Simulation summary

Zr₃PtCu₂Al₃ (P31m), neutral V_Zr, 27 atoms per supercell; r²SCAN; average nearest-neighbor outward relaxation at the defect site -0.001 Å; maximum change in position of a host atom 0.053 Å
Ca₂PtAl₃ (R-3m), neutral Ca_Al, 24 atoms per supercell; r²SCAN; average nearest-neighbor outward relaxation at the defect site 0.119 Å; maximum change in position of a host atom 0.128 Å
MnRh2TeO8 (P2/m), neutral O vacancy (next to 1 Mn, 1 Rh and 1 Te), 24-atom cell; r²SCAN; average nearest-neighbor outward relaxation at the defect site 0.004 Å; maximum change in position of a host atom 0.214 Å
Mg3Cd3S5Te (Cm), neutral Mg vacancy (next to 4 S), 36-atom cell; r²SCAN; average nearest-neighbor outward relaxation at the defect site 0.046 Å; maximum change in position of a host atom 0.141 Å
Hf₂MoRu (P4/mmm), neutral Hf_Ru, 32 atoms per supercell; r²SCAN; average nearest-neighbor outward relaxation at the defect site 0.100 Å; maximum change in position of a host atom 0.125 Å
PtPd₂Te₆ (P-3m1), neutral V_Pt, 36 atoms per supercell; r²SCAN; average nearest-neighbor outward relaxation at the defect site 0.107 Å; maximum change in position of a host atom 0.244 Å
ZrTeSe4 (C2/m), neutral Te vacancy, 36-atom cell; r2SCAN+D3(BJ) (remark: doubtful: the cell, or its vacuum, may be too small for this result); average nearest-neighbor outward relaxation at the defect site 0.062 Å; maximum change in position of a host atom 1.042 Å
Ge₅Si₂ (Imma), neutral V_Si, 28 atoms per supercell; r²SCAN (remark: doubtful: a label or description may not fit the structure that was computed); average nearest-neighbor outward relaxation at the defect site -0.543 Å; maximum change in position of a host atom 2.088 Å
PbCd₅S₃Te₃ (Cm), neutral V_Cd (site 4 of 5), 36 atoms per supercell; r²SCAN; average nearest-neighbor outward relaxation at the defect site -0.263 Å; maximum change in position of a host atom 1.123 Å
Mo3ReS5Se3 (Cm), neutral S vacancy (site 5 of 5), 24-atom cell; r2SCAN+rVV10; average nearest-neighbor outward relaxation at the defect site -0.015 Å; maximum change in position of a host atom 0.046 Å
Mo₂Ru₄CuAl (R-3m), neutral Mo_Ru (8-fold site), 32 atoms per supercell; r²SCAN; average nearest-neighbor outward relaxation at the defect site 0.009 Å; maximum change in position of a host atom 0.021 Å
ScPdGa (P-6m2), neutral Sc-on-Ga antisite, 36-atom cell; r²SCAN; average nearest-neighbor outward relaxation at the defect site 0.038 Å; maximum change in position of a host atom 0.248 Å